Simulation summary

* magnesium heptaboride in No. 12, Te replacing Mg (12-fold site), 1 of 8 replaced: PBEsol+D3(BJ) (remark: doubtful) calculated energy separation between the highest filled and lowest empty states 0.042 eV
* Sr2Zn2As3 in No. 12: PBEsol+U calculated energy separation between the highest filled and lowest empty states 0.000 eV
* kesterite Cu2ZnGeTe4, Rh replacing Cu (site 2 of 2), 1 of 8 replaced: HSE06 calculated energy separation between the highest filled and lowest empty states 0.000 eV
* Ge11Si in C2, neutral Si vacancy, 48-atom cell: HSE06 calculated energy separation between the highest filled and lowest empty states 0.000 eV
* CoGeTe in Pbca, neutral Ge vacancy, 24-atom cell: r²SCAN calculated energy separation between the highest filled and lowest empty states 0.000 eV
* Li2CrCl4 in C2/c: DD-RSH-CAM (remark: not the ground state) calculated energy separation between the highest filled and lowest empty states 6.473 eV, maximum site-projected spin moment 3.672 μB
* ZB indium monoarsenide, Hf replacing In, 1 of 27 replaced: LDA calculated energy separation between the highest filled and lowest empty states 0.000 eV
* Zn3Ga2Si3N8 in Cmm2, Sb substituting for Zn (4-fold site), 1 in 6: HSE06 (remark: doubtful: the moment doesn't fit the electron count, so bands are partly filled on this k-mesh) calculated energy separation between the highest filled and lowest empty states 0.000 eV, net magnetic moment of the simulation cell (spin only) 0.750 μB, maximum site-projected spin moment 0.346 μB
* Mo3VSeTe7 in No. 156, I replacing Te (site 6 of 7), 1 of 21 replaced: LDA (remark: doubtful: the moment doesn't fit the electron count, so bands are partly filled on this k-mesh) calculated energy separation between the highest filled and lowest empty states 0.000 eV
* TiV3O8 in No. 6: HSE06 calculated energy separation between the highest filled and lowest empty states 2.255 eV, maximum site-projected spin moment 1.045 μB
* SrPdF4 in No. 140, Pb replacing Sr, 1 of 4 replaced: HSE06 calculated energy separation between the highest filled and lowest empty states 3.635 eV
* wolframite nickel tungsten oxide, Au replacing Ni, 1 of 4 replaced: HSE06 (remark: not the ground state) calculated energy separation between the highest filled and lowest empty states 1.254 eV, net magnetic moment of the simulation cell (spin only) 7 μB, maximum site-projected spin moment 1.766 μB
* In6PAs2Sb3 in P3m1, Te substituting for As (site 2 of 2), 1 in 6: HSE06 calculated energy separation between the highest filled and lowest empty states 0.000 eV
* In5AsSb4 in Cm: MS-B86bl calculated energy separation between the highest filled and lowest empty states 0.000 eV
* BeZn4S3Te2 in No. 160, Ag replacing Zn (site 3 of 4), 25% Ag doping: r²SCANh calculated energy separation between the highest filled and lowest empty states 0.000 eV
* BeGeSb2 in No. 122, Ga replacing Ge, 1 of 10 replaced: PBEsol calculated energy separation between the highest filled and lowest empty states 0.000 eV